Computed values

* pyrochlore Y₂Mn₂O₇(331) surface: DFT-r2SCAN (remark: may be polar) surface energy γ 1.55 J/m^2
* Hf2TiGe2 (P4/mbm), (201) surface: DFT-r2SCAN surface energy γ 1.86 J/m^2
* Ge5TeS9 (P-4), (110) surface: DFT-r2SCAN surface energy γ 0.53 J/m^2
* PrPtSn(101̄0) surface (P6̄2m, No. 189): DFT-r2SCAN surface energy γ 1.19 J/m^2
* FeGa5 (I4/mcm), (310) surface: DFT-r2SCAN surface energy γ 0.92 J/m^2
* Mg₂InPN₄(001) surface (I4̄2m, No. 121): r2SCAN+rVV10 (remark: may be polar) surface energy γ 2.50 J/m^2
* MgHfAs₂(100) surface (I4₁/amd, No. 141): DFT-r2SCAN surface energy γ 0.56 J/m^2
* CdTe₃(101̄0) surface (P3̄m1, No. 164): r2SCAN+D4 (remark: perhaps lowered by a distortion) surface energy γ 0.06 J/m^2
* perovskite ThTaN₃(210) surface: DFT-r2SCAN (remark: perhaps lowered by a distortion) surface energy γ 0.75 J/m^2
* Mg₂RhBeB₅(231) surface (Pbam, No. 55): DFT-r2SCAN (remark: perhaps lowered by a distortion) surface energy γ 1.63 J/m^2
* Sr₄CdSn₁₁O₁₆(100) surface (P1, No. 1): DFT-r2SCAN surface energy γ 0.44 J/m^2
* Nb3Ni4P4S4 (R3m), (0001) surface: DFT-r2SCAN surface energy γ 0.04 J/m^2